We ran DFT (PBE) on P on the S site (P_S) in wurtzite ZnS (No. 186) (substituted fraction x = 1/18) (remark: doubtful: the moment doesn't fit the electron count, so bands are partly filled on this k-mesh) and found that its net spin moment of the cell is 0.794 μB and its largest spin moment on one atom is 0.142 μB.